1. alpha-Al2O3 in R-3c, #167, complex formed by carbon on the aluminum site and calcium on the aluminum site, charge +1, spin 1/2, about C1 symmetry, nucleus: Ca with 6 O at 2.08 to 2.34 Å, part of the defect, 2.08 Å from the atom with the most spin: HSE06 hybrid DFT (remark: a lower, rearranged state exists; the isotropic part lacks core polarization) Ca-43 hyperfine principal value with the smallest modulus -13.1 MHz, intermediate-magnitude principal value of the ⁴³Ca hyperfine tensor -13.2 MHz, largest-magnitude principal value of the ⁴³Ca hyperfine tensor -26.3 MHz